Simulation summary

Task: estimate the r²SCAN+rVV10 result for Ba<sub>6</sub>BiP<sub>3</sub> (space group P2<sub>1</sub>/m, No. 11).
Answer: formation energy from the elements -1.22 eV atom⁻¹